DFT results

## tantalum at the symmetric [1-10] tilt boundary Σ3 (112) of fcc iridium, substitutional solute on the Ir site, 5.52 atoms nm⁻²
r2SCAN + Landauer transport results
remark: this method missed its lab check on pure metals' clean boundaries; the solute hardly binds there; the solute's site lies off the boundary plane; may not be converged
additional specific resistance due to the solute: 0.334 fΩ m²
areal resistance: 0.909 fΩ m²
mean probability of electron backscattering at the interface: 64.5 %
Landauer–Büttiker conductance per unit area: 0.7096 ×10¹⁵ S/m²

## N solute at the bcc W Σ13 (510)[001] STGB, interstitial solute, N/A = 1.3 nm⁻²
r2SCAN + Landauer transport results
remark: this method missed its lab check on pure metals' clean boundaries; may not be converged
additional specific resistance due to the solute: 0.162 fΩ m²
areal resistance: 0.951 fΩ m²
mean probability of electron backscattering at the interface: 45.6 %
Landauer–Büttiker conductance per unit area: 0.4792 ×10¹⁵ S/m²

## interstitial N at the Σ5 (310)[001] symmetric tilt grain boundary in θ-CuAl2, 1.1 solute atoms per nm²
r2SCAN + Landauer transport results
remark: this method missed its lab check on pure metals' clean boundaries; may include another fault beside the boundary; may not be converged
additional specific resistance due to the solute: 0.198 fΩ m²
areal resistance: 0.700 fΩ m²
mean probability of electron backscattering at the interface: 39.3 %
Landauer–Büttiker conductance per unit area: 0.5617 ×10¹⁵ S/m²

## Si solute at the Σ13(431)[-111] symmetric tilt grain boundary of fcc Cu, substitutional solute on the Cu site, 1.02 atoms nm⁻²
PBEsol + Landauer transport results
remark: the same calculation in r2SCAN missed its lab check on pure metals' clean boundaries; may not be converged
additional specific resistance due to the solute: 0.027 fΩ m²
areal resistance: 0.168 fΩ m²
mean probability of electron backscattering at the interface: 16.3 %
Landauer–Büttiker conductance per unit area: 0.9689 ×10¹⁵ S/m²